Relaxed structures from a DFT study of the reaction Co(tmeda)Cl2* → Co(tmeda)Cl* + Cl* on Co/Si-terminated CoSi(100) precovered with 3.8 I per nm²

They can include metastable forms and reference structures, such as a clean host or a free molecule. Learned potentials proposed many of the starting structures, and made any amorphous part.

A slab (Co64I6Si64), relaxed in rev-vdW-DF2 with the first 64 atoms held:
134
Lattice="12.4992 0 0 0 12.4992 0 0 0 27.5" pbc="T T F"
Co 0 2.219 6
Co 6.25 2.219 6
Co 3.125 5.344 6
Co 9.374 5.344 6
Co 0 8.469 6
Co 6.25 8.469 6
Co 3.125 11.594 6
Co 9.374 11.594 6
Si 0.983 0 6.055
Si 7.232 0 6.055
Si 4.107 3.125 6.055
Si 10.357 3.125 6.055
Si 0.983 6.25 6.055
Si 7.232 6.25 6.055
Si 4.107 9.374 6.055
Si 10.357 9.374 6.055
Si 4.687 0.58 6.874
Si 10.937 0.58 6.874
Co 2.468 1.562 6.929
Co 8.718 1.562 6.929
Si 1.562 3.704 6.874
Si 7.812 3.704 6.874
Co 5.593 4.687 6.929
Co 11.842 4.687 6.929
Si 4.687 6.829 6.874
Si 10.937 6.829 6.874
Co 2.468 7.812 6.929
Co 8.718 7.812 6.929
Si 1.562 9.954 6.874
Si 7.812 9.954 6.874
Co 5.593 10.937 6.929
Co 11.842 10.937 6.929
Co 4.687 2.468 8.21
Co 10.937 2.468 8.21
Co 1.562 5.593 8.21
Co 7.812 5.593 8.21
Co 4.687 8.718 8.21
Co 10.937 8.718 8.21
Co 1.562 11.842 8.21
Co 7.812 11.842 8.21
Si 0.58 1.562 8.264
Si 6.829 1.562 8.264
Si 3.704 4.687 8.264
Si 9.954 4.687 8.264
Si 0.58 7.812 8.264
Si 6.829 7.812 8.264
Si 3.704 10.937 8.264
Si 9.954 10.937 8.264
Co 5.344 0 9.138
Co 11.594 0 9.138
Si 3.125 0.983 9.084
Si 9.374 0.983 9.084
Co 2.219 3.125 9.138
Co 8.469 3.125 9.138
Si 0 4.107 9.084
Si 6.25 4.107 9.084
Co 5.344 6.25 9.138
Co 11.594 6.25 9.138
Si 3.125 7.232 9.084
Si 9.374 7.232 9.084
Co 2.219 9.374 9.138
Co 8.469 9.374 9.138
Si 0 10.357 9.084
Si 6.25 10.357 9.084
Co 0.018 2.218 10.417
Co 6.27 2.222 10.417
Co 3.14 5.342 10.415
Co 9.388 5.341 10.417
Co 0.012 8.462 10.419
Co 6.26 8.469 10.425
Co 3.137 11.597 10.425
Co 9.392 11.591 10.423
Si 4.116 3.122 10.482
Si 10.362 3.115 10.487
Si 0.982 6.244 10.485
Si 7.237 6.242 10.484
Si 4.114 9.371 10.488
Si 10.355 9.362 10.487
Si 0.988 12.495 10.495
Si 7.24 12.49 10.484
Si 4.709 0.563 11.32
Si 10.947 0.553 11.304
Co 2.49 1.532 11.337
Co 8.739 1.532 11.332
Si 1.579 3.682 11.315
Si 7.826 3.682 11.322
Co 5.607 4.672 11.335
Co 11.858 4.652 11.335
Si 4.696 6.817 11.326
Si 10.951 6.801 11.322
Co 2.48 7.788 11.303
Co 8.731 7.781 11.334
Si 1.565 9.94 11.304
Si 7.832 9.93 11.328
Co 5.612 10.912 11.333
Co 11.861 10.898 11.304
Co 4.735 2.502 12.583
Co 10.985 2.47 12.591
Co 1.599 5.617 12.585
Co 7.844 5.612 12.589
Co 10.964 8.725 12.589
Co 4.724 8.762 12.609
Co 1.616 11.866 12.617
Co 7.851 11.863 12.588
Si 0.588 1.538 12.804
Si 6.824 1.526 12.786
Si 9.936 4.638 12.779
Si 3.699 4.653 12.79
Si 0.577 7.772 12.837
Si 6.812 7.765 12.78
Si 3.717 10.917 12.808
Si 9.951 10.895 12.839
Co 2.195 9.309 13.412
Co 11.587 12.417 13.403
Si 3.265 0.941 13.54
Si 9.493 0.906 13.534
Co 2.217 3.046 13.454
Co 8.463 3.019 13.466
Si 0.123 4.043 13.534
Si 6.366 4.048 13.54
Co 11.574 6.147 13.463
Co 5.309 6.168 13.488
Si 3.207 7.199 13.454
Si 9.482 7.159 13.543
Co 8.452 9.269 13.471
Si 0.091 10.298 13.455
Si 6.373 10.305 13.545
Co 5.346 12.415 13.461
I 2.435 2.047 15.856
I 8.746 2.114 15.875
I 5.588 5.168 15.876
I 11.86 5.188 15.868
I 8.729 8.318 15.878
I 5.574 11.445 15.867
